Computed values

Q: What does r2SCAN with HSE06 band edges give for substitutional Sb on the Se site (Sb_Se) in Zn3MgSe4 (P-43m, #215) (chemically ordered alloy) (remark: the host's gap may be too narrow; this method missed its lab check)?
A: The transition level above valence band (+1/0) is 0.59 eV, the transition level below conduction band (+1/0) is 2.05 eV, the transition level above valence band (0/-1) is 1.34 eV and the transition level below conduction band (0/-1) is 1.30 eV.

Q: What does rev-vdW-DF2//r2SCAN+rVV10 give for the reaction SiH2Cl2(g) + NH2* → NH(SiH2Cl)* + HCl(g) (exchange with a surface group; the two bonds swap partners) at a surface Ga atom on otherwise clean (10-10)-oriented GaN surface (neighbouring N site occupied by H, cell area 1.32 nm²) (remark: not checked against measurements; a barrierless path may exist; a lower path may exist)?
A: The activation barrier (from an intermediate) is 1.49 eV, the transition-state energy (relative to the separated reactants) is -0.52 eV, the reverse barrier (from an intermediate) is 1.12 eV and the overall barrier (largest rise from any state to a later one, desorption included) is 1.66 eV.

Q: What does r2SCAN meta-GGA give for P hopping between interstitial positions in AlCo (Pm-3m, #221) (at the energy maximum along the 3D migration pathway, 2 Co and 3 Al around P, host Al pushed off regular sites) (remark: run without spin, though r2SCAN would give the crystal moments)?
A: The shortest P-Co distance is 1.96 Å, the shortest P-Al distance is 2.08 Å, the distance of P from the nearest ideal Al site (a vacated one) is 1.32 Å and the length of P's hop is 1.08 Å.

Q: What does DFT (PBEsol) give for diffusion of the pair of substitutional W and a vacancy on Ni sites along the Σ3 (112)[1-10] symmetric tilt grain boundary in CsCl-type NiAl (remark: not checked against measurements; a lower path may exist)?
A: The migration barrier (along [1-10]) is 2.69 eV.

Q: What does RPBE on rescaled rev-vdW-DF2 geometries give for nitrogen in-diffusion at the Mo/Si-terminated tetragonal MoSi2(110) surface (adsorbed nitrogen at 5.6 atoms per nm² (3 per cell), only the most loosely bound atom below the surface, moving from its most favorable site at most 2.15 Å deep to the most favorable one between 2.15 and 4.3 Å deep) (remark: not checked against measurements; metastable, as a structure with another adatom moved lies lower; not the effective barrier, as the route passes a lower minimum that would trap the atom)?
A: The energy of the saddle point relative to the starting site (without zero-point energy) is 2.21 eV.

Q: What does HSE06 on r2SCAN geometries give for an O atom (bonded to 3 In and 1 Zn; 3.22 Å from the defect) at an O vacancy holding one H (charge +1; as H on metal; the missing O was bonded to 4 In; nearest metals In at 1.9 Å, In at 2.1 Å, In at 2.4 Å, In at 2.6 Å and In at 3.3 Å) in amorphous indium-zinc oxide (2:1 In:Zn) (remark: such values missed their lab check; a learned potential made the glass)?
A: The quadrupole coupling C_Q of ¹⁷O is 2.84 MHz.

Task: estimate the optB88-vdW on rev-vdW-DF2 geometries result for an ordered monolayer of the phosphonic acid C2H7O3P (R-PO(OH)2 → RPO3H* + H*, R = ethyl, H* on a surface anion) on unpassivated (110) face of rutile-structured SnO2 (molecular coverage 2.33 nm⁻², 1 per periodic cell) (remark: this kind of calculation missed its lab check; sensitive to the slab's thickness; such changes were mostly too negative; protons moved, so the layer isn't quite the equation's product).
Answer: change in work function on coating (the step in the vacuum level, with no band bending) -1.38 eV

Task: estimate the PBEsol at r2SCAN's lattice result for a defect pair of substitutional P on the Si site and substitutional vanadium on the Si site in 4H-SiC (4H polytype, charge +1, C1 symmetry, local vibrational mode: the only one, mostly of atoms other than the defect's P, in a phonon gap) (remark: its lab check passed, but had no case like this).
Answer: harmonic wavenumber 676 cm-1

Task: estimate the DD-r2SCAN + one-dimensional multiphonon theory with HSE06 coupling result for the Bi–Si complex (Bi_Si–Si_i) in diamond cubic Si (total magnetization (μB): 1 for q = +2, 0 for q = +1, metastable minimum for q = +1) (remark: one charge is never the lowest (negative U); it has rearranged away from the named sites; the pair isn't bound at some charges; from an extrapolated curve; such values missed their lab check badly, and real capture can be far faster).
Answer: direct multiphonon capture cross-section at 300 K (hole capture at charge +1) 1.1e-16 cm²

Q: What does r2SCAN with half a core hole give for an O atom (neighbours In at 2.08 Å (which has 5 O), In at 2.13 Å (6 O), In at 2.27 Å (6 O), In at 2.47 Å (7 O)) in amorphous In-Ga oxide (In:Ga = 2:1) (defect-free, quenched sample 8, 1 eV broadening, energy scale calibrated to ZnO's measured peak) (remark: such values missed their lab check; a learned potential made the glass)?
A: The onset of the O K-edge absorption (where the cross-section reaches 0.25 Mb) is 531.22 eV, the centroid of the O K-edge absorption (over 528 to 548 eV) is 538.28 eV, the peak energy of the O K-edge absorption (1st of 5 peaks) is 533.4 eV, the peak energy of the O K-edge absorption (2nd of 5 peaks) is 536.4 eV, the peak energy of the O K-edge absorption (3rd of 5 peaks) is 538.7 eV and the peak energy of the O K-edge absorption (4th of 5 peaks) is 543.1 eV.

Task: estimate the HSE06+rVV10 on r2SCAN+rVV10 geometries result for one Pd atom on free-standing monolayer 1T-ZrS2 with two S vacancies, one in each face and as close as they can be (remark: not checked against measurements; the empty opening is metastable).
Answer: barrier to pass through the sheet from its deepest site 1.13 eV

Task: estimate the RPBE//rev-vdW-DF2 result for the cleavage of SiH3Cl* into SiH3* and Cl* on the (111) face of Ni/Si-terminated NiSi predosed with 1.3 iPr-amd per square nanometre (1.54 nm² cell, iPr-amd: N,N'-diisopropylacetamidinate) (remark: an adsorbed state may be short-lived; only an estimate, as no saddle converged; the reactant is unbound in this method, so this means little).
Answer: activation barrier from the adsorbed reactant 0.91 eV

Task: estimate the DD-r2SCAN result for Hf on Al's site next to interstitial H in alpha-Al2O3 (R-3c) (net spin 0 μB at charge +2 and 1 μB at charge +1, in a metastable form at charge +2) (remark: one charge is never the lowest (negative U); the pair isn't bound at some charges; one vibration describes it poorly; such values missed their lab check).
Answer: Huang Rhys factor (charge +2, from the geometry of charge +1) 38, effective phonon energy (charge +2, along the +2/+1 configuration coordinate) 138 meV, Huang Rhys factor (charge +1, from the geometry of charge +2) 36, effective phonon energy (charge +1, along the +2/+1 configuration coordinate) 58 meV, emission width at 0 K (electron capture at charge +2) 0.59 eV and emission width at 0 K (hole capture at charge +1) 0.71 eV

Task: estimate the DD-PBE0 on HSE06 geometries result for the Ge–Zr complex (Ge_Y–Zr_Y) in cubic Y2O3 (Ia-3, #206) (charge +1, spin 1/2, on the Y site with 6 O at a mean 2.28 Å and the Y site with 6 O at a mean 2.28 Å, about C1 symmetry, nucleus: Zr with 6 O at 2.00 to 2.21 Å, part of the defect, 3.87 Å from the atom with the most spin) (remark: this charge is never the stable one; the isotropic part lacks core polarization).
Answer: axial ⁹¹Zr hyperfine coupling b (A∥ = a + 2b) 0.21 MHz

Q: What does ωB97M-V/SMD//B3LYP-D4 give for the first intermediate in the aqueous cleavage of the Ti-N bond of Ti(OH)3-NHTi(OH)3 (a cluster model of the oxidised surface of a nitride of Ti) by H2O2 (keeping its O-O bond) (3 further explicit waters, etchant at 1 mol/L, a path on which the metal first binds the new group; at this point: with the bond whole and a new group other than water on the metal)?
A: The Ti-N Wiberg bond order (bond to the leaving group) is 0.61.

Task: estimate the r2SCAN ΔSCF result for a Ga atom (with a share of the trapped electrons; neighbours O at 1.87, 1.88 and 1.98 Å; nearest metal In at 2.64 Å; 1.83 Å from the defect) at an O vacancy (charge 0; the missing O was bonded to 2 In, 1 Ga and 1 Zn; nearest metals In at 1.7 Å, Ga at 1.8 Å, In at 2.7 Å, Zn at 2.7 Å and Ga at 3.6 Å) in non-crystalline In–Ga–Zn oxide with [In]:[Ga]:[Zn] = 3:1:2 (remark: not checked against measurements; a learned potential made the glass).
Answer: core-level Ga 2p binding-energy shift (relative to its element's mean in the defect-free film) -0.48 eV

Task: estimate the HSE06 hybrid DFT result for the Li–N complex (Li_Ga–N_O) in β-Ga2O3 (charge +1, spin 1, on the Ga site with 4 O at a mean 1.84 Å and the O site with 3 Ga at a mean 1.91 Å, about C1 symmetry, nucleus: Ga with 4 O at 1.80 to 1.99 Å, 2.74 Å from the atom with the most spin) (remark: the isotropic part lacks core polarization).
Answer: isotropic ⁶⁹Ga hyperfine coupling a 61.0 MHz and axial ⁶⁹Ga hyperfine coupling b (A∥ = a + 2b) 6.94 MHz

Q: What does optB86b-vdW on r2SCAN geometries give for Sb solute in ZrB2 (P6/mmm, #191) (rich limits from the elemental reference phases or the onset of spontaneous vacancy formation, neglecting secondary compound phases) (remark: not checked against measurements; may not be converged with the cell's size; this route is in doubt)?
A: The equilibrium activation energy of diffusion as an interstitial, from its most stable site (Zr-rich) is 9.93 eV and the equilibrium activation energy of diffusion as an interstitial, from its most stable site (B-rich) is 11.54 eV.

Task: estimate the LAK on r2SCAN geometries result for an O atom (bonded to 4 In at 2.19 to 2.34 Å) in amorphous In-Ga oxide (In:Ga = 3:1) (defect-free, quenched sample 5) (remark: such values missed their lab check; a learned potential made the glass).
Answer: quadrupole coupling C_Q of ¹⁷O 3.38 MHz

Q: What does r2SCAN meta-GGA give for substitutional Ni on the Hf site (Ni_Hf) in HfSiO4 (I4_1/amd, #141)?
A: The local moment on the Ni atom (charge -3, in its PAW sphere) is 1.03 μB.

Q: What does r2SCAN meta-GGA give for a freestanding (100) thin film (t = 1.08 nm) of Al2Pt (Fm-3m, #225) (atomic layers: 7, termination: Al on both faces)?
A: The relaxed interlayer spacing (layers 1 and 2 from the top) is 1.294 Å, the relaxed interlayer spacing (layers 2 and 3 from the top) is 1.577 Å and the relaxed interlayer spacing (layers 3 and 4 from the top) is 1.477 Å.

Q: What does ωB97M-V/SMD//B3LYP-D4 give for H2SO4 attack on a Ga(OH)2(H2O)-NHGa(OH)2(H2O) cluster representing GaN with Ga–N bond rupture in aqueous medium (with 3 extra waters treated explicitly, 1 mol L⁻¹ preassembled etchant, metal first coordinates the incoming group) (remark: this method missed its lab check; the metal has fewer neighbors than in many solids, so may react far more easily than its film; the metal may hold too few waters; ωB97M-V's barriers on metals are below measured ones; forms with a further bridge, which can be much lower, were left out)?
A: The Gibbs energy barrier at 25 °C (largest rise from the reactants or any minimum reached first) is 80.3 kJ/mol and the log10 of the Eyring rate per bond in s⁻¹ (25 °C, 1 mol/L of preassociated etchant) is -1.3.

Q: What does r2SCAN meta-GGA give for Mg on Ta's site in TaC (Fm-3m)?
A: The Bader charge of Mg is 1.71 e, the magnetic moment of Mg is 0 μB, the relaxation volume is -0.2 Å³ and the shortest Mg-C distance is 2.26 Å.

Q: What does DFT-LDA give for polar orthorhombic (Pca21) ZrO2 with Sc on 12.5% of the cation sites and compensating vacancies on 3.12% of the O sites ((111)-oriented film at 0% biaxial strain, single Zr28Sc4O62 special quasirandom structure, lowest unconstrained polarization-switching path found for 32 formula units) (remark: not checked against measurements; the polar phase is strongly distorted)?
A: The switching barrier is 4.9 meV per formula unit.